Compound & Space group & Case & Theory & Remark & Result \\
\hline
GaTaO$_{4}$ (gallium orthotantalate) & Cmmm & O-site S (next to 1 Ga and 2 Ta), 1-in-16 replacement & HSE06 & - & lattice constant a 6.434 Å; lattice constant b 7.346 Å; lattice constant c 3.029 Å; mean distance from the doped site to its 3 nearest neighbours 2.376 Å; change in volume per atom 9.587 % \\
Ni$_{5}$Si(10-10) slab & P-62m & thickness t = 3.7 Å & PBEsol+DMFT & - & largest lasting moment of a d shell in the paramagnet 0.384 μB; largest instantaneous moment of a d shell 1.011 μB; mass enhancement of the quasiparticles 2.593 \\
Hg$_{4}$SeS$_{3}$ & Cm & - & PBEsol & - & shear modulus (Hill average) 15.03 GPa; Young's modulus (Hill average) 41.44 GPa; energy of mixing from HgSe and HgS in the P63mc structure 4.611 meV/atom; Poisson's ratio (Hill average) 0.379; longitudinal speed of sound in a polycrystal 3.152 km/s; transverse speed of sound in a polycrystal 1.393 km/s \\
Y$_{2}$GeCl$_{2}$ & P-3m1 & 2D form, 2-layer & HSE06+D3 & - & electron affinity 4.0 eV \\
V$_{7}$Cr(100) slab & I4/mmm & thickness t = 10.4 Å & OFR2 & - & work function 4.8 eV \\
BaCuCrTe$_{3}$ & P2$_{1}$/m & - & r2SCAN & - & largest spin moment on one atom 3.349 μB \\
Y2IrSi & Amm2 & - & PBEsol & without LO-TO splitting & top optical phonon 331 cm⁻¹ \\
Zn3S2Se & Cmc21 & (110) surface, 3.8 Å film & r2SCAN+SOC & - & surface energy 0.4 J/m² \\
Ti$_{6}$PdAu & Pm-3 & Pd-site Zn, 1-in-4 replacement & LDA & - & density of states within about 0.4 eV of the Fermi level 1.233 states/eV per atom \\
Sr$_{3}$TiAl$_{2}$O$_{9}$ & P-3m1 & - & PBEsol & - & volume 11 Å³ per atom \\
Sc$_{2}$S$_{2}$Se(100) slab & Immm & thickness t = 14.9 Å & r2SCAN & - & ionization potential 5.4 eV \\
GeSi$_{5}$ & C222 & neutral Si-site vacancy (site 1 of 7), 48-site supercell & HSE06 & - & calculated gap between filled and empty levels 0.000 eV \\
WMoSTe$_{3}$ & P2$_{1}$/m & - & GLLB-SC & - & calculated smallest direct gap 1.308 eV \\
KBaSb & F-43m & Sb-site Te, 1-in-8 replacement & r2SCAN & doubtful & largest spin moment on one atom 0.000 μB \\
TiRh2Ni & P4/mmm & neutral Ni vacancy, 32-atom cell & HISS & - & density of states within about 0.4 eV of the Fermi level 0.594 states/eV per atom \\
SrRuSb$_{2}$(100) slab & P4/nmm & thickness t = 4.4 Å & HSE06 & doubtful: this k-mesh is coarse for a metal & electron affinity 3.8 eV \\
MgHfPt$_{2}$Sb$_{2}$(110) slab & I-42d & thickness t = 8.9 Å & r2SCAN & - & work function 4.1 eV \\
Na$_{3}$Pt$_{10}$Si$_{5}$ & R32 & Pt-site Au (site 1 of 3), 1-in-20 replacement & PBEsol & - & substitution energy 0.3 eV \\
TiAl$_{6}$ & C2/m & - & HSEsol & - & density of states within about 0.2 eV of the Fermi level 0.513 states/eV per atom \\
Hf$_{2}$Cu$_{2}$Ga(100) slab & P4/mbm & thickness t = 13.0 Å & HSE06 & - & density of states within about 0.2 eV of the Fermi level 0.446 states/eV per atom \\
Sc6RhAs2 & P31m & - & MS-PBEl & - & density of states within about 0.4 eV of the Fermi level 1.088 states/eV per atom \\
AuAsO$_{4}$(100) slab & I-4 & thickness t = 9.0 Å & PBEsol+D3(BJ) & - & ionization potential 7.8 eV \\
CaAg$_{2}$Sn & Pmmn & - & PBEsol & - & lattice constant a 4.875 Å; lattice constant b 6.583 Å; lattice constant c 5.285 Å; density 7.334 g/cm³; mean distance to the nearest neighbour 2.933 Å; shortest distance between two atoms 2.906 Å \\
SrNi$_{2}$Ge & P6$_{3}$/mmc & neutral Ni-site vacancy, pure-element reservoirs, 32-atom supercell & r2SCAN & - & defect formation energy 0.5 eV \\